Simulation summary

Task: estimate the HSE result for TaMo$_{4}$CN$_{4}$ in P3m1, No. 156.
Answer: heat of formation -0.47 eV atom⁻¹

Q: What does SG4 give for TaNb$_{2}$WMo$_{4}$ in P2/m, No. 10?
A: The heat of formation is -0.09 eV atom⁻¹.

Q: What does PET-OMat-S+D3(BJ) (machine-learned potential) give for a nanosheet of BiRhBr$_{6}$ in C2, No. 5 (1L)?
A: The heat of formation is -0.78 eV atom⁻¹.

Q: What does r²SCAN give for TiCo2NiSi2 in Pmn21?
A: The heat of formation is -0.53 eV atom⁻¹.

Q: What does GGA-PBEsol give for Y$_{6}$NiBr$_{10}$ in P$\bar{1}$, No. 2?
A: The heat of formation is -1.73 eV atom⁻¹.

Task: estimate the AM05 result for Cs$_{2}$CuAgCrTe$_{4}$ in Cm, No. 8 (remark: doubtful: it includes the strain energy of another functional's geometry).
Answer: heat of formation -0.39 eV atom⁻¹

Task: estimate the SevenNet-l3i5 (machine-learned potential) result for CsK2NaAu2As2 in Pm (remark: doubtful: it relaxed to a cell whose proportions differ from the given one's by over 8%).
Answer: heat of formation -0.51 eV atom⁻¹

Task: estimate the r²SCAN result for Hf$_{2}$Zr$_{4}$GaSb$_{2}$ in Amm2, No. 38.
Answer: heat of formation -0.72 eV atom⁻¹

Q: What does GGA-PBEsol give for Ba$_{2}$TlPCl$_{2}$ in P$\bar{6}$m2, No. 187?
A: The heat of formation is -1.38 eV atom⁻¹.

Task: estimate the N12 result for SrGeF6 in Fm-3m (remark: doubtful: it includes the strain energy of another functional's geometry).
Answer: heat of formation -3.18 eV atom⁻¹

Q: What does r²SCAN give for CsRbMnI$_{6}$ in F$\bar{4}$3m, No. 216?
A: The heat of formation is -1.22 eV atom⁻¹.

Q: What does MACE-MPA-0 (machine-learned potential) give for Zn2SeO3 in Pn-3m?
A: The heat of formation is -0.18 eV atom⁻¹.

Task: estimate the HSE result for TiTaNi$_{2}$Al$_{4}$ in Pmm2, No. 25.
Answer: heat of formation -0.35 eV atom⁻¹

Q: What does GAM give for a nanosheet of InGaSe$_{3}$ in P2$_{1}$/m, No. 11 (1L) (remark: doubtful: it includes the strain energy of another functional's geometry)?
A: The heat of formation is -0.37 eV atom⁻¹.

Q: What does BEEF-vdW give for CoCu$_{5}$Sn$_{6}$ in R$\bar{3}$, No. 148 (remark: doubtful: it includes the strain energy of another functional's geometry)?
A: The heat of formation is 0.03 eV atom⁻¹.

Task: estimate the r²SCAN result for Na$_{4}$GaI$_{5}$ in C2/m, No. 12.
Answer: heat of formation -1.36 eV atom⁻¹

Task: estimate the HSE result for Fe5Ga in Cmmm (remark: doubtful: it includes the strain energy of another functional's geometry).
Answer: heat of formation -0.09 eV atom⁻¹

Q: What does r²SCAN give for TaPtCuZn in F$\bar{4}$3m, No. 216?
A: The heat of formation is -0.34 eV atom⁻¹.

Q: What does HSE give for Ba$_{2}$PtAl in R3m, No. 160 (remark: doubtful: it includes the strain energy of another functional's geometry)?
A: The heat of formation is -0.67 eV atom⁻¹.

Q: What does SevenNet-l3i5 (machine-learned potential) give for YCo$_{2}$Zn in R3m, No. 160?
A: The heat of formation is -0.27 eV atom⁻¹.

Task: estimate the r²SCAN result for LaYAgAl in F$\bar{4}$3m, No. 216.
Answer: heat of formation -0.35 eV atom⁻¹

Q: What does MACE-MPA-0 (machine-learned potential) give for Ca4AsP7 in Cm?
A: The heat of formation is -0.73 eV atom⁻¹.

Task: estimate the GGA-PBEsol result for Cs2KIrF6 in Fm-3m.
Answer: heat of formation -2.30 eV atom⁻¹

Task: estimate the HSE result for Zr$_{2}$Ti$_{3}$RuN$_{6}$ in C2/m, No. 12.
Answer: heat of formation -1.42 eV atom⁻¹